RPBE//r2SCAN+rVV10 predicts that the reaction SiHCl(g) + H* → SiH2Cl* (insertion in a surface bond) at a surface Si atom that is rebonded to a step on hydrogen-covered silicon (001)-2×1 surface containing rebonded SB steps (4.73 nm² surface cell) (remark: not checked against measurements) has an adsorption energy before reaction (negative if bound) of -0.48 eV and a best-site reaction energy, separated reactants to product (best of the sites found) of -1.84 eV. r2SCAN+rVV10 gives the etch step (*O)2SiF2 + PF3(g) → (*O)SiF3 + *OPF2 (PF3 breaking the Si-O back bond; once the site has reacted with 1 HF) on noncrystalline SiO<sub>2</sub> surface with 4.1 OH per 100 Å² (1.45 nm² slab cell, reaction at the Si with starting bonds of 1.57 and 1.58 Å to F and 1.60 and 1.61 Å to O, of which the 1.61 Å one is cleaved) (remark: not checked against measurements; one patch of a glass that a learned potential made; one site of one small amorphous model; the surface is metastable, as it has a lower form) a reactant adsorption energy (negative if bound) of -0.56 eV, a ΔE<sub>rxn</sub> from isolated reactants to product of -0.30 eV and an energy change on forming the product from the separated reactants at the most favourable site identified of -0.35 eV.